Relaxed structures from a DFT study of N on Si's site near the interface of pseudomorphic Si0.75Ge0.25 on Si(001)

They can include metastable forms and reference structures, such as a clean host or a free molecule. Learned potentials proposed many of the starting structures, and made any amorphous part.

A periodic cell (Ge30NSi209, net moment 1 μB), relaxed in r2SCAN:
240
Lattice="12.174 0 0 0 12.174 0 0 0 32.9198" pbc="T T T"
Si 7.911 0.623 0.669
Si 11.556 1.874 0.684
Si 3.032 3.054 0.704
Si 6.674 4.303 0.675
Ge 10.327 5.495 0.694
Si 1.822 6.702 0.702
Si 5.467 7.941 0.695
Ge 9.114 9.15 0.701
Ge 0.625 10.326 0.684
Si 4.268 11.581 0.705
Si 6.101 6.122 2.046
Ge 0.008 0.042 2.08
Si 3.655 1.231 2.072
Ge 7.303 2.459 2.073
Si 10.957 3.653 2.094
Si 2.401 4.868 2.058
Si 9.744 7.324 2.111
Si 1.226 8.496 2.103
Si 4.856 9.753 2.08
Si 8.471 10.998 2.073
Ge 4.247 5.507 3.435
Si 7.908 6.718 3.433
Si 1.861 0.62 3.462
Si 5.466 1.808 3.456
Si 9.157 3.039 3.471
Si 0.595 4.286 3.453
Si 11.577 7.903 3.471
Si 3.04 9.145 3.462
Si 6.672 10.365 3.453
Ge 10.304 11.576 3.49
Si 6.087 0.011 4.836
Si 3.611 7.327 4.84
Si 7.295 8.525 4.787
Si 10.97 9.716 4.827
Si 2.464 10.982 4.822
Si 9.718 1.25 4.89
Ge 1.206 2.443 4.864
Ge 4.867 3.634 4.874
Ge 8.529 4.885 4.852
Si 0.001 6.085 4.855
Si 7.887 0.641 6.224
Si 1.823 6.684 6.225
Ge 5.481 7.887 6.205
Ge 9.135 9.081 6.204
Ge 0.62 10.367 6.223
Si 4.262 11.616 6.201
Si 11.534 1.826 6.27
Si 3.029 3.051 6.282
Si 6.706 4.254 6.263
Si 10.381 5.465 6.253
Si 0 0.026 7.644
Si 3.656 1.225 7.621
Si 7.304 2.438 7.624
Si 10.959 3.649 7.642
Si 2.43 4.877 7.628
Si 6.081 6.053 7.628
Si 9.722 7.247 7.622
Si 1.209 8.497 7.586
Ge 4.882 9.785 7.603
Ge 8.538 10.974 7.617
Si 1.837 0.622 8.994
Si 5.478 1.847 8.986
Si 9.128 3.024 9.003
Si 0.617 4.258 9.008
Si 4.264 5.439 8.995
Si 7.906 6.641 8.982
Ge 11.557 7.907 9.007
Ge 3.009 9.135 9.005
Si 6.712 10.347 9.007
Si 10.378 11.568 9.027
Ge 6.12 0.018 10.384
Si 9.735 1.203 10.375
Si 1.259 2.442 10.368
Si 4.87 3.636 10.391
Si 8.489 4.834 10.364
Si 0.028 6.066 10.393
Ge 3.661 7.259 10.417
Ge 7.314 8.492 10.386
Si 10.954 9.751 10.416
Si 2.382 10.976 10.38
Ge 10.325 5.492 11.747
Si 7.956 0.613 11.796
Ge 11.597 1.781 11.752
Si 3.053 3.036 11.773
Si 6.692 4.241 11.767
Si 1.813 6.656 11.803
Si 5.501 7.856 11.809
Si 9.14 9.144 11.786
Si 0.612 10.326 11.775
Ge 4.227 11.562 11.771
Si 7.329 2.436 13.142
Si 1.243 8.507 13.134
Si 3.624 1.219 13.165
Ge 10.964 3.639 13.187
Si 2.451 4.844 13.165
Si 6.096 6.042 13.177
Si 9.7 7.321 13.151
Ge 4.885 9.697 13.196
Si 8.532 10.953 13.164
Si 0.016 12.116 13.17
Si 1.835 0.547 14.528
Ge 5.493 1.799 14.549
Si 0.653 4.232 14.54
Si 7.911 6.684 14.543
Ge 11.559 7.923 14.521
Si 10.361 11.53 14.526
Si 9.106 3.048 14.551
Si 4.266 5.445 14.551
Si 3.025 9.083 14.563
Si 6.738 10.338 14.568
Ge 9.728 1.189 15.923
Ge 1.234 2.384 15.933
Si 4.873 3.638 15.948
Si 8.525 4.866 15.916
Ge 0.022 6.05 15.941
Si 3.663 7.27 15.921
Si 7.32 8.505 15.924
Si 10.954 9.747 15.937
Si 2.439 10.917 15.917
Si 6.106 12.124 15.959
Si 7.915 0.556 17.345
Si 11.565 1.785 17.33
Si 3.074 2.993 17.331
Si 6.713 4.24 17.282
Si 10.333 5.445 17.312
Si 1.868 6.674 17.32
Si 5.487 7.895 17.282
Si 9.142 9.107 17.299
Si 0.616 10.327 17.293
Si 4.258 11.526 17.292
Si 6.107 6.064 18.638
Si 3.646 1.147 18.702
Si 7.31 2.413 18.659
Si 10.95 3.615 18.66
Si 2.452 4.831 18.661
Si 9.751 7.288 18.668
Si 1.231 8.503 18.665
Si 4.871 9.713 18.662
Si 8.565 10.907 18.712
Si 0.009 12.131 18.685
Si 5.487 1.798 20.02
Si 9.134 3.014 20.03
Si 0.618 4.208 19.999
Si 4.288 5.438 19.997
Si 7.916 6.681 20.019
Si 11.583 7.889 20.034
Si 3.048 9.106 20.038
Si 6.701 10.322 20.022
Si 1.81 0.512 20.09
Si 10.413 11.499 20.1
Si 0.012 6.036 21.347
Si 3.681 7.263 21.346
Si 9.747 1.186 21.391
Si 1.222 2.395 21.379
Si 4.886 3.63 21.375
Si 8.537 4.86 21.382
Si 7.296 8.504 21.386
Si 6.094 12.152 21.378
Si 11.048 9.664 21.509
Si 2.397 10.839 21.507
Si 1.88 6.555 22.628
Si 7.909 0.596 22.742
Si 11.571 1.804 22.741
Si 3.056 3.01 22.72
Si 6.707 4.26 22.735
Si 10.373 5.48 22.732
Si 5.462 7.904 22.736
Si 9.121 9.123 22.737
Si 4.263 11.551 22.734
Si 0.667 10.154 23.069
Si 3.641 1.198 24.096
Si 7.306 2.434 24.093
Si 10.975 3.652 24.093
Si 2.473 4.84 24.075
Si 6.142 6.107 24.09
Si 9.896 7.366 24.082
Si 4.703 9.691 24.084
Si 8.463 10.936 24.104
Si 12.15 12.157 24.126
N 1.062 8.974 24.427
Si 11.836 8.162 25.307
Si 2.672 9.163 25.305
Si 5.465 1.84 25.444
Si 9.132 3.067 25.446
Si 0.629 4.305 25.437
Si 4.28 5.51 25.431
Si 8.007 6.744 25.432
Si 6.584 10.327 25.438
Si 1.796 0.651 25.467
Si 10.293 11.593 25.469
Si 0.063 6.22 26.697
Si 3.533 7.368 26.688
Si 6.061 0.008 26.8
Si 9.719 1.253 26.821
Si 1.211 2.487 26.816
Si 4.867 3.68 26.797
Si 8.533 4.904 26.794
Si 7.291 8.538 26.787
Si 10.961 9.778 26.798
Si 2.389 10.981 26.796
Si 6.693 4.291 28.15
Si 10.384 5.565 28.085
Si 5.406 7.951 28.073
Si 9.121 9.154 28.143
Si 7.888 0.63 28.161
Si 11.559 1.866 28.168
Si 3.046 3.074 28.167
Si 1.826 6.72 28.161
Si 0.586 10.399 28.183
Si 4.234 11.575 28.151
Si 12.165 0.047 29.54
Si 3.639 1.237 29.518
Si 7.287 2.462 29.517
Si 10.965 3.725 29.487
Si 2.432 4.898 29.524
Si 6.033 6.128 29.471
Si 9.728 7.331 29.499
Si 1.21 8.555 29.516
Si 4.858 9.75 29.496
Si 8.52 10.982 29.514
Si 7.875 6.726 30.835
Si 1.823 0.637 30.895
Si 5.465 1.846 30.886
Si 9.127 3.087 30.852
Si 0.608 4.293 30.88
Si 4.25 5.505 30.886
Si 11.553 7.934 30.865
Si 3.045 9.146 30.877
Si 6.684 10.363 30.863
Si 10.339 11.602 30.883
Si 6.082 0.013 32.239
Si 9.736 1.26 32.237
Si 1.212 2.466 32.25
Si 8.474 4.898 32.206
Si 0.009 6.123 32.236
Si 7.27 8.534 32.222
Si 10.947 9.759 32.213
Si 2.469 10.98 32.233
Si 4.848 3.673 32.25
Si 3.642 7.325 32.258

A periodic cell (Ge30NSi209, charge -1), relaxed in r2SCAN:
240
Lattice="12.174 0 0 0 12.174 0 0 0 32.9198" pbc="T T T"
Si 7.907 0.625 0.666
Si 11.552 1.877 0.68
Si 3.029 3.057 0.702
Si 6.672 4.306 0.672
Ge 10.323 5.497 0.689
Si 1.819 6.705 0.697
Si 5.464 7.944 0.69
Ge 9.111 9.152 0.696
Ge 0.622 10.328 0.679
Si 4.263 11.584 0.703
Si 6.099 6.125 2.044
Ge 0.004 0.044 2.076
Si 3.651 1.234 2.07
Ge 7.3 2.461 2.071
Si 10.953 3.655 2.091
Si 2.398 4.871 2.055
Si 9.741 7.325 2.107
Si 1.223 8.498 2.1
Si 4.853 9.755 2.076
Si 8.468 10.999 2.069
Ge 4.245 5.508 3.433
Si 7.906 6.72 3.431
Si 1.857 0.621 3.46
Si 5.463 1.809 3.454
Si 9.155 3.039 3.469
Si 0.592 4.287 3.451
Si 11.574 7.903 3.468
Si 3.037 9.145 3.459
Si 6.669 10.366 3.451
Ge 10.302 11.576 3.487
Si 6.085 0.011 4.835
Si 3.609 7.327 4.839
Si 7.292 8.525 4.786
Si 10.968 9.716 4.825
Si 2.462 10.982 4.82
Si 9.716 1.25 4.888
Ge 1.203 2.444 4.864
Ge 4.864 3.634 4.873
Ge 8.527 4.885 4.85
Si -0.001 6.085 4.854
Si 7.886 0.639 6.223
Si 1.821 6.682 6.225
Ge 5.48 7.885 6.205
Ge 9.133 9.079 6.203
Ge 0.618 10.365 6.222
Si 4.26 11.614 6.2
Si 11.532 1.824 6.27
Si 3.027 3.05 6.282
Si 6.704 4.252 6.263
Si 10.379 5.463 6.252
Si -0.001 0.024 7.645
Si 3.655 1.222 7.621
Si 7.302 2.436 7.624
Si 10.957 3.647 7.643
Si 2.428 4.875 7.628
Si 6.079 6.05 7.628
Si 9.72 7.245 7.623
Si 1.208 8.495 7.587
Ge 4.881 9.783 7.603
Ge 8.537 10.972 7.618
Si 1.837 0.618 8.995
Si 5.478 1.843 8.987
Si 9.127 3.02 9.004
Si 0.616 4.254 9.009
Si 4.263 5.435 8.997
Si 7.905 6.637 8.983
Ge 11.556 7.902 9.009
Ge 3.008 9.131 9.006
Si 6.711 10.343 9.009
Si 10.377 11.564 9.028
Ge 6.119 0.013 10.386
Si 9.735 1.199 10.377
Si 1.26 2.437 10.369
Si 4.87 3.632 10.394
Si 8.488 4.83 10.367
Si 0.027 6.061 10.396
Ge 3.661 7.255 10.42
Ge 7.313 8.487 10.387
Si 10.953 9.747 10.418
Si 2.382 10.972 10.382
Si 7.956 0.607 11.799
Ge 11.598 1.774 11.755
Si 3.053 3.031 11.776
Si 6.692 4.235 11.77
Ge 10.325 5.486 11.751
Si 1.813 6.65 11.807
Si 5.501 7.851 11.812
Si 9.139 9.137 11.788
Si 0.612 10.319 11.777
Ge 4.228 11.556 11.775
Si 7.33 2.429 13.146
Si 1.243 8.501 13.139
Si 3.624 1.213 13.169
Ge 10.967 3.632 13.19
Si 2.452 4.838 13.169
Si 6.096 6.036 13.181
Si 9.701 7.315 13.155
Ge 4.886 9.69 13.201
Si 8.532 10.945 13.165
Si 0.016 12.109 13.173
Si 1.835 0.539 14.533
Si 0.654 4.225 14.546
Si 7.912 6.676 14.547
Ge 11.56 7.915 14.527
Si 10.36 11.52 14.528
Ge 5.494 1.791 14.554
Si 9.109 3.038 14.553
Si 4.266 5.438 14.556
Si 3.026 9.075 14.569
Si 6.74 10.329 14.574
Ge 9.729 1.178 15.925
Ge 1.234 2.376 15.938
Si 8.531 4.857 15.918
Ge 0.025 6.043 15.949
Si 3.663 7.264 15.929
Si 7.322 8.497 15.932
Si 10.956 9.739 15.943
Si 2.438 10.909 15.923
Si 4.875 3.631 15.953
Si 6.105 12.115 15.966
Si 7.916 0.548 17.35
Si 11.562 1.775 17.333
Si 3.075 2.987 17.336
Si 6.719 4.233 17.282
Si 10.335 5.436 17.319
Si 1.869 6.668 17.331
Si 5.489 7.886 17.289
Si 9.147 9.096 17.308
Si 0.617 10.315 17.302
Si 4.258 11.514 17.301
Si 6.109 6.051 18.639
Si 3.644 1.139 18.706
Si 7.311 2.406 18.663
Si 10.956 3.606 18.662
Si 2.454 4.821 18.669
Si 9.762 7.28 18.681
Si 1.232 8.495 18.681
Si 4.864 9.699 18.674
Si 8.567 10.9 18.718
Si 0.01 12.123 18.689
Si 5.487 1.792 20.025
Si 9.136 3.011 20.032
Si 0.614 4.211 20.006
Si 4.291 5.44 19.999
Si 7.918 6.674 20.019
Si 6.7 10.312 20.026
Si 1.81 0.501 20.099
Si 11.594 7.862 20.058
Si 3.053 9.076 20.061
Si 10.416 11.489 20.107
Si 9.75 1.184 21.393
Si 1.226 2.392 21.377
Si 4.882 3.625 21.373
Si 8.547 4.859 21.387
Si 0.085 6.032 21.38
Si 3.63 7.21 21.373
Si 7.288 8.492 21.391
Si 6.09 12.143 21.381
Si 11.056 9.656 21.516
Si 2.389 10.822 21.514
Si 7.907 0.594 22.741
Si 11.569 1.821 22.743
Si 3.053 3.013 22.728
Si 6.706 4.261 22.731
Si 10.396 5.496 22.716
Si 5.437 7.89 22.719
Si 9.118 9.12 22.736
Si 4.258 11.539 22.737
Si 1.827 6.734 22.758
Si 0.655 10.173 23.086
Si 2.459 4.879 24.007
Si 12.142 0.003 24.124
Si 3.638 1.194 24.088
Si 7.304 2.436 24.089
Si 10.976 3.672 24.091
Si 6.133 6.109 24.087
Si 9.904 7.369 24.082
Si 4.689 9.674 24.081
Si 8.459 10.935 24.104
N 1.007 9.117 24.532
Si 11.824 8.188 25.321
Si 2.656 9.18 25.312
Si 5.46 1.84 25.438
Si 9.132 3.074 25.439
Si 0.649 4.321 25.414
Si 4.255 5.505 25.407
Si 8.006 6.748 25.42
Si 6.573 10.324 25.428
Si 1.793 0.656 25.465
Si 10.288 11.6 25.468
Si 0.061 6.229 26.68
Si 3.524 7.372 26.669
Si 6.056 0.009 26.793
Si 9.714 1.26 26.816
Si 1.21 2.501 26.801
Si 4.859 3.688 26.782
Si 8.529 4.91 26.787
Si 7.285 8.539 26.781
Si 10.945 9.788 26.808
Si 2.389 10.992 26.8
Si 6.686 4.296 28.139
Si 10.386 5.57 28.073
Si 1.821 6.726 28.15
Si 5.394 7.952 28.059
Si 9.106 9.163 28.146
Si 7.882 0.635 28.155
Si 11.559 1.874 28.157
Si 3.043 3.08 28.159
Si 0.58 10.408 28.179
Si 4.23 11.587 28.153
Si 12.161 0.054 29.536
Si 3.637 1.248 29.517
Si 7.281 2.468 29.51
Si 10.961 3.731 29.479
Si 2.428 4.905 29.514
Si 6.027 6.133 29.462
Si 9.723 7.334 29.491
Si 1.205 8.56 29.508
Si 4.854 9.753 29.488
Si 8.509 10.99 29.515
Si 9.123 3.09 30.844
Si 7.87 6.728 30.827
Si 1.819 0.644 30.891
Si 5.462 1.854 30.885
Si 0.605 4.297 30.873
Si 4.246 5.51 30.879
Si 11.549 7.937 30.857
Si 3.041 9.15 30.869
Si 6.675 10.368 30.861
Si 10.334 11.608 30.878
Si 6.075 0.018 32.237
Si 9.731 1.265 32.233
Si 1.208 2.471 32.246
Si 4.845 3.68 32.248
Si 8.47 4.901 32.2
Si 0.005 6.126 32.229
Si 7.266 8.536 32.216
Si 10.943 9.763 32.206
Si 2.465 10.984 32.227
Si 3.639 7.33 32.252

A periodic cell (Ge30NSi209, charge +1), relaxed in HSE06:
240
Lattice="12.174 0 0 0 12.174 0 0 0 32.9198" pbc="T T T"
Si 7.918 0.605 0.655
Si 11.563 1.855 0.671
Si 3.037 3.031 0.69
Si 6.674 4.283 0.657
Ge 10.332 5.479 0.688
Si 1.827 6.684 0.693
Si 5.47 7.927 0.684
Ge 9.118 9.135 0.693
Ge 0.631 10.308 0.676
Si 4.28 11.561 0.688
Si 2.405 4.849 2.045
Si 6.104 6.106 2.03
Ge 0.012 0.028 2.074
Si 3.664 1.213 2.058
Ge 7.309 2.445 2.061
Si 10.964 3.635 2.084
Si 9.748 7.311 2.105
Si 1.231 8.478 2.097
Si 4.859 9.738 2.071
Si 8.471 10.985 2.065
Si 5.469 1.797 3.446
Si 0.599 4.277 3.445
Ge 4.248 5.498 3.425
Si 7.907 6.708 3.421
Si 6.671 10.357 3.446
Si 1.869 0.611 3.452
Si 9.163 3.029 3.463
Si 11.58 7.893 3.466
Si 3.041 9.137 3.455
Ge 10.303 11.569 3.485
Si 6.087 0.005 4.83
Ge 8.532 4.879 4.845
Si 0.004 6.077 4.849
Si 3.61 7.32 4.833
Si 7.294 8.517 4.776
Si 10.972 9.708 4.821
Si 2.468 10.976 4.816
Si 9.717 1.246 4.887
Ge 1.208 2.435 4.859
Ge 4.868 3.626 4.869
Si 7.884 0.643 6.22
Si 10.383 5.463 6.249
Si 1.821 6.682 6.221
Ge 5.48 7.885 6.2
Ge 9.133 9.077 6.198
Ge 0.619 10.369 6.219
Si 4.261 11.619 6.196
Si 11.532 1.826 6.268
Si 3.028 3.051 6.281
Si 6.707 4.253 6.261
Si 12.171 0.029 7.645
Si 3.654 1.227 7.62
Si 7.302 2.44 7.622
Si 10.957 3.65 7.641
Si 2.427 4.878 7.625
Si 6.079 6.052 7.626
Si 9.72 7.245 7.62
Si 1.206 8.498 7.582
Ge 4.88 9.788 7.599
Ge 8.537 10.976 7.614
Si 1.831 0.632 8.994
Si 5.475 1.856 8.985
Si 9.123 3.03 9.002
Si 0.613 4.266 9.006
Si 4.26 5.443 8.993
Si 7.902 6.647 8.981
Ge 11.552 7.915 9.008
Ge 3.003 9.144 9.005
Si 6.709 10.355 9.008
Si 10.374 11.576 9.029
Ge 6.115 0.029 10.387
Si 9.728 1.212 10.377
Si 1.252 2.454 10.37
Si 4.864 3.644 10.392
Si 8.481 4.841 10.363
Si 0.024 6.074 10.393
Ge 3.657 7.267 10.417
Ge 7.313 8.502 10.389
Si 10.949 9.763 10.421
Si 2.372 10.989 10.382
Ge 10.316 5.508 11.747
Si 7.949 0.63 11.803
Ge 11.586 1.798 11.759
Si 3.045 3.053 11.773
Si 6.684 4.255 11.768
Si 1.806 6.67 11.805
Si 5.496 7.867 11.812
Si 9.135 9.165 11.795
Si 0.604 10.344 11.78
Ge 4.217 11.579 11.775
Si 7.319 2.454 13.147
Si 1.237 8.524 13.135
Si 3.611 1.24 13.17
Ge 10.947 3.66 13.198
Si 2.444 4.86 13.166
Si 6.089 6.055 13.181
Si 9.691 7.338 13.155
Ge 4.877 9.711 13.199
Si 8.529 10.976 13.176
Si 0.008 12.135 13.179
Si 1.824 0.572 14.539
Si 0.645 4.254 14.543
Si 7.901 6.701 14.548
Ge 11.55 7.949 14.524
Si 10.354 11.565 14.544
Ge 5.479 1.826 14.556
Si 9.082 3.078 14.569
Si 4.256 5.465 14.553
Si 3.015 9.101 14.568
Si 6.729 10.358 14.572
Ge 9.723 1.232 15.949
Ge 1.227 2.415 15.947
Si 8.493 4.893 15.942
Ge 0.012 6.073 15.945
Si 3.651 7.289 15.924
Si 7.31 8.522 15.924
Si 10.944 9.774 15.942
Si 2.43 10.939 15.918
Si 4.858 3.669 15.961
Si 6.095 12.146 15.958
Si 7.895 0.585 17.348
Si 6.673 4.282 17.321
Si 10.319 5.464 17.314
Si 1.857 6.699 17.327
Si 5.476 7.915 17.282
Si 9.129 9.131 17.296
Si 0.606 10.359 17.296
Si 4.249 11.553 17.291
Si 11.564 1.845 17.366
Si 3.062 3.034 17.351
Si 4.872 9.736 18.649
Si 3.645 1.179 18.697
Si 7.293 2.44 18.667
Si 10.956 3.684 18.716
Si 2.434 4.871 18.692
Si 6.048 6.11 18.691
Si 9.727 7.302 18.654
Si 1.219 8.531 18.662
Si 8.546 10.932 18.702
Si 0.003 12.167 18.685
Si 5.47 1.833 20.031
Si 9.123 3.03 20.034
Si 7.903 6.695 20.017
Si 11.559 7.904 20.011
Si 3.047 9.142 20.017
Si 6.69 10.345 20.02
Si 1.805 0.57 20.078
Si 0.626 4.303 20.083
Si 4.212 5.509 20.083
Si 10.394 11.531 20.078
Si 6.086 0.003 21.375
Si 9.739 1.197 21.388
Si 1.214 2.435 21.392
Si 4.861 3.667 21.39
Si 8.514 4.864 21.374
Si 7.297 8.52 21.37
Si 0.01 6.162 21.455
Si 3.593 7.37 21.455
Si 11.008 9.672 21.453
Si 2.422 10.887 21.456
Si 7.907 0.596 22.738
Si 11.585 1.749 22.734
Si 3.015 3.121 22.736
Si 6.696 4.266 22.739
Si 10.352 5.442 22.729
Si 5.478 7.928 22.734
Si 9.122 9.112 22.731
Si 4.251 11.603 22.733
Si 1.736 6.964 22.93
Si 0.691 10.081 22.928
Si 3.623 1.266 24.09
Si 7.303 2.431 24.088
Si 10.979 3.605 24.089
Si 2.418 4.98 24.116
Si 6.129 6.111 24.088
Si 9.846 7.314 24.06
N 1.212 8.522 24.087
Si 4.757 9.727 24.061
Si 8.473 10.927 24.09
Si 0.009 12.064 24.116
Si 11.828 7.999 25.247
Si 2.772 9.045 25.244
Si 1.806 0.615 25.445
Si 5.469 1.827 25.439
Si 9.135 3.038 25.44
Si 0.621 4.257 25.445
Si 4.293 5.485 25.443
Si 7.987 6.716 25.44
Si 6.617 10.322 25.441
Si 10.31 11.557 25.446
Si 0.058 6.142 26.724
Si 3.577 7.318 26.716
Si 11.027 9.726 26.722
Si 2.371 10.904 26.72
Si 9.732 1.218 26.805
Si 1.215 2.437 26.81
Si 4.873 3.65 26.799
Si 8.533 4.872 26.79
Si 7.304 8.519 26.782
Si 6.068 12.166 26.789
Si 7.899 0.602 28.148
Si 6.698 4.263 28.149
Si 10.37 5.527 28.099
Si 5.437 7.931 28.09
Si 9.168 9.11 28.098
Si 4.229 11.513 28.101
Si 11.56 1.835 28.16
Si 3.049 3.039 28.156
Si 1.833 6.692 28.156
Si 0.602 10.355 28.157
Si 0.002 0.01 29.515
Si 3.637 1.185 29.482
Si 7.297 2.431 29.508
Si 10.969 3.689 29.487
Si 2.438 4.865 29.515
Si 6.046 6.097 29.472
Si 9.736 7.307 29.494
Si 1.22 8.525 29.508
Si 4.867 9.728 29.49
Si 8.551 10.946 29.477
Si 9.13 3.06 30.848
Si 7.883 6.707 30.831
Si 6.707 10.339 30.837
Si 1.829 0.606 30.875
Si 5.465 1.807 30.858
Si 0.614 4.269 30.872
Si 4.255 5.479 30.877
Si 11.562 7.911 30.856
Si 3.055 9.122 30.868
Si 10.351 11.575 30.864
Si 9.746 1.233 32.224
Si 1.22 2.438 32.233
Si 4.851 3.639 32.229
Si 8.481 4.876 32.197
Si 0.016 6.101 32.227
Si 3.648 7.301 32.249
Si 7.273 8.515 32.211
Si 10.954 9.738 32.202
Si 2.477 10.957 32.221
Si 6.097 12.161 32.219
